When the Mg-Ir-Li-Zn compound Mg2Ir2Li3Zn (space group C222) is calculated with RPA@r2SCAN, the ΔH_f is -0.16 eV per atom.
When the lanthanum titanium oxide La4Ti3O12 (space group R-3) is calculated with DFT-PBEsol, the ΔH_f is -3.48 eV per atom.
When Cs2CaCl2IBr (space group Cmcm) is calculated with PET-OMAD-S (machine-learned potential), the ΔH_f is -2.11 eV per atom.
We ran LAK on the scandium aluminum chloride ScAlCl6 (space group R3) (remark: doubtful: it includes the strain energy of another functional's geometry) and found that its ΔH_f is -2.15 eV per atom.
When Sb4S3Te3 (space group P2/m) is calculated with vdW-DF-cx (remark: doubtful: it includes the strain energy of another functional's geometry), the ΔH_f is -0.20 eV per atom.
When Li2IrI3Br3 (space group P1) is calculated with vdW-DF2, the ΔH_f is -1.09 eV per atom.
We ran DFT-PBEsol on the Ti-Ta-Nb-Mo compound TiTaNbMo6 (space group P312) and found that its ΔH_f is -0.11 eV per atom.
When the Ta-Nb compound Ta2Nb5 (space group I4/mmm) is calculated with hybrid DFT (HSE06) (remark: doubtful: it includes the strain energy of another functional's geometry), the ΔH_f is 0.00 eV per atom.
We ran DFT-PBEsol on the zirconium tantalum carbide Zr5Ta3C4 (space group Cm) and found that its ΔH_f is -0.62 eV per atom.
When the Ni-Au-Sn-Pb compound Ni6Au2Sn7Pb5 (space group Pm) is calculated with vdW-DF2 (remark: doubtful: it includes the strain energy of another functional's geometry), the ΔH_f is 0.12 eV per atom.
When In2Al5GaSe4S4 (space group Cm) is calculated with r2SCAN+D4 (remark: doubtful: it includes the strain energy of another functional's geometry), the ΔH_f is -0.83 eV per atom.
We ran OFR2 on the Ba-Ir-Rh-In compound BaIrRh2In4 (space group R-3m) (remark: doubtful: it includes the strain energy of another functional's geometry) and found that its ΔH_f is -0.37 eV per atom.